At the PET-OMat-S (machine-learned potential) level, potassium at the cesium position in B1 CsF (1 out of 16) shows an energy of substitution of 0.05 eV.
According to SevenNet-0 (machine-learned potential), zirconium at the hafnium position in ordered Hf$_{0.2}$Ti$_{0.8}$N [R$\bar{3}$m, #166] (1 out of 4) has an energy of substitution of 0.40 eV.
According to DFT (PBEsol), Pb substituting for In in InAlN2 [I-42d] (under +1.2% of biaxial strain in the (001) plane (on the ordered crystal's own axes), 1 in 8) has an energy of substitution of 2.10 eV.
At the DFT (PBE) level, tin at the gallium position in ordered Ga$_{0.5}$Al$_{1.5}$O$_{3}$ [R3, #146] (1 out of 4) shows an energy of substitution of 3.36 eV.
At the DFT (PBE) level, aluminum at the silicon position in beta-N$_{4}$Si$_{3}$ (1 out of 12) (remark: doubtful: it includes the strain energy of another functional's geometry) shows an energy of substitution of 1.14 eV.
At the SevenNet-l3i5 (machine-learned potential) level, tin at the silicon position (site 1 of 4) in Si$_{4}$TaTi [C2, #5] (1 out of 20) shows an energy of substitution of 1.21 eV.
According to DFT (PBE), tin at the gallium position (site 1 of 2) in GaIn$_{2}$N$_{3}$ [P3m1, #156] (1 out of 6) (remark: doubtful: it includes the strain energy of another functional's geometry) has an energy of substitution of 1.05 eV.
At the DFT (PBEsol) level, Ru substituting for V in rutile VO2 [P42/mnm] (1 in 8) shows an energy of substitution of 3.74 eV.
According to DFT-LDA, phosphorus at the oxygen position (next to 4 Y) in LaO$_{3}$Y [P$\bar{3}$m1, #164] (1 out of 18) has an energy of substitution of 7.99 eV.
At the PET-OMat-S+D3(BJ) (machine-learned potential) level, iodine at the selenium position in MoS$_{3}$SeW [P3m1, #156] (1 out of 4) shows an energy of substitution of 1.04 eV.
According to MACE-MPA-0 (machine-learned potential), lithium at the zinc position in BaFSbZn [P4/nmm, #129] (1 out of 8) has an energy of substitution of -0.39 eV.
At the DFT (r2SCAN) level, silicon at the antimony position (next to 1 Al and 3 In) in Al$_{3}$As$_{3}$In$_{2}$Sb$_{2}$ [Cm, #8] (1 out of 6) (remark: doubtful) shows an energy of substitution of 0.74 eV.
According to DFT (PBE), tin at the thallium position (next to 1 As and 3 P) in AlAsPTl [R3m, #160] (1 out of 8) (remark: doubtful) has an energy of substitution of -0.19 eV.
According to PET-OMat-S (machine-learned potential), scandium at the tantalum position in C$_{3}$Hf$_{2}$TaW [R3m, #160] (1 out of 4) has an energy of substitution of 0.16 eV.
At the PET-OMAD-S (machine-learned potential) level, yttrium at the titanium position (site 3 of 3) in Be$_{4}$HfSi$_{4}$Ti$_{3}$ [P2/m, #10] (1 out of 6) shows an energy of substitution of 0.40 eV.
At the MACE-MPA-0+D3(BJ) (machine-learned potential) level, cobalt at the nickel position in Bi$_{2}$NiPdY$_{2}$ [R3m, #160] (1 out of 4) shows an energy of substitution of 0.73 eV.
According to DFT (PBE), tin at the aluminum position (site 2 of 4) in Al$_{4}$TaTi [Imma, #74] (1 out of 16) has an energy of substitution of 1.22 eV.
At the DFT (PBEsol) level, strontium at the barium position in tetragonal BaO$_{2}$ [I4/mmm, #139] (1 out of 8) shows an energy of substitution of 0.13 eV.
According to DFT (PBE), Cl substituting for O (3-fold site) in SnSiO4 [Cmmm] (1 in 16) (remark: doubtful: it includes the strain energy of another functional's geometry) has an energy of substitution of 5.96 eV.
At the DFT (PBEsol) level, magnesium at the bismuth position in Bi$_{2}$Cs [Fd$\bar{3}$m, #227] (1 out of 16) shows an energy of substitution of 0.33 eV.
According to rev-vdW-DF2, gallium at the tin position in Se$_{4}$SnTa [P2/m, #10] (1 out of 4) has an energy of substitution of -0.13 eV.
According to DFT (PBE), Al substituting for Si in SnGe6Si [P3m1] (1 in 4) has an energy of substitution of -0.02 eV.
According to SevenNet-l3i5 (machine-learned potential), nitrogen at the oxygen position in rutile O$_{2}$Rh (1 out of 16) has an energy of substitution of 3.20 eV.
According to DFT-LDA, Pd substituting for Cu in Al2Cu [P-3m1] (1 in 9) (remark: doubtful: it includes the strain energy of another functional's geometry) has an energy of substitution of -1.39 eV.